Task: estimate the r²SCAN result for a (111)-oriented surface of YSc3O6 (Ia-3).
Answer: surface formation energy 1.1 J/m2

Task: estimate the r2SCAN+rVV10 result for a (311)-oriented surface of MgSc2Se4 spinel.
Answer: surface formation energy 0.8 J/m2

Task: estimate the r²SCAN result for a (001)-oriented surface of Li3BaGe2 (C2/m).
Answer: surface formation energy 0.5 J/m2

Task: estimate the r²SCAN result for a (01-12)-oriented surface of glaserite-type Rb3YV2O8.
Answer: surface formation energy 0.5 J/m2

Task: estimate the r²SCAN result for a (213)-oriented surface of Ag2AlBO4 (I-4).
Answer: surface formation energy 0.7 J/m2

Task: estimate the r²SCAN result for a (201)-oriented surface of Gd2Pt2Cd (P4/mbm).
Answer: surface formation energy 1.1 J/m2

Q: What does r²SCAN give for a (110)-oriented surface of Zr6Ir7Ga16 (Fm-3m)?
A: The surface formation energy is 1.4 J/m2.

Q: What does r²SCAN give for a (101)-oriented surface of Bi15PdSc16S48 (P1)?
A: The surface formation energy is 0.4 J/m2.

Task: estimate the r2SCAN+U result for the (110) surface of BaCaFeF7 (P21/c).
Answer: surface formation energy 0.5 J/m2

Task: estimate the r2SCAN+rVV10 result for a (011)-oriented surface of TlMgCl3 (Pnma).
Answer: surface formation energy 0.5 J/m2

Task: estimate the r²SCAN result for a (001)-oriented surface of LiCa2FeN2 (P4_2/mnm).
Answer: surface formation energy 1.2 J/m2

Q: What does r²SCAN give for a (320)-oriented surface of orthorhombic BeSiN2 (remark: may be polar)?
A: The surface formation energy is 2.7 J/m2.

Q: What does r2SCAN+U give for a (010)-oriented surface of YMoO3 (Pnma) (remark: may be polar)?
A: The surface formation energy is 1.9 J/m2.

Task: estimate the LDA result for a (110)-oriented surface of GaSb.
Answer: surface formation energy 0.7 J/m2

Q: What does r²SCAN give for a (11-22)-oriented surface of Zr2V3Ru (P6_3/mmc)?
A: The surface formation energy is 2.4 J/m2.

Q: What does r²SCAN give for a (10-10)-oriented surface of AlTi3N2 MAX phase?
A: The surface formation energy is 1.8 J/m2.

Task: estimate the r2SCAN+rVV10 result for a (110)-oriented surface of In2SbSe (P4/mmm).
Answer: surface formation energy 0.4 J/m2

Q: What does r²SCAN give for a (101)-oriented surface of ordered InSb0.5P0.5 (I-42d)?
A: The surface formation energy is 0.7 J/m2.

Q: What does r²SCAN give for a (21-34)-oriented surface of Ho3RhO6 (R-3)?
A: The surface formation energy is 1.5 J/m2.

Q: What does r²SCAN give for a (101)-oriented surface of TlGa31O48 (P1)?
A: The surface formation energy is 1.3 J/m2.

Q: What does r²SCAN give for a (101)-oriented surface of SrPd2Ga2 (P4/nmm)?
A: The surface formation energy is 1.1 J/m2.

Task: estimate the r²SCAN result for a (110)-oriented surface of Cr3Si4 (I4/mmm) (spin polarization neglected).
Answer: surface formation energy 1.9 J/m2

Q: What does r²SCAN give for a (02-21)-oriented surface of Mg2PtCu3 (R-3m)?
A: The surface formation energy is 1.5 J/m2.

Q: What does r2SCAN+rVV10 give for the (11-2) surface of Ni2V4O9 (Cc)?
A: The surface formation energy is 1.6 J/m2.

Task: estimate the r²SCAN result for a (211)-oriented surface of sulvanite-type Cu3VSe4 (remark: may be polar).
Answer: surface formation energy 0.7 J/m2

Task: estimate the r²SCAN result for a (010)-oriented surface of KCuHfS3 (Cmcm).
Answer: surface formation energy 0.3 J/m2

Q: What does r²SCAN give for a (111)-oriented surface of perovskite ScRhO3 (remark: may be polar)?
A: The surface formation energy is 1.9 J/m2.

Task: estimate the r²SCAN result for the (011) surface of CaCo3Si2 (Imma).
Answer: surface formation energy 1.9 J/m2

Q: What does r2SCAN+rVV10 give for a (101)-oriented surface of Tl9HoTe6 (I4/m)?
A: The surface formation energy is 0.3 J/m2.

Q: What does r²SCAN give for a (100)-oriented surface of ordered BeSnAs1.5P0.5 (C2)?
A: The surface formation energy is 0.9 J/m2.

Q: What does r²SCAN give for a (101)-oriented surface of W5Ge3 (I4/mcm)?
A: The surface formation energy is 1.6 J/m2.

Task: estimate the r2SCAN+rVV10 result for a (201)-oriented surface of SbSeI (Pnma).
Answer: surface formation energy 0.2 J/m2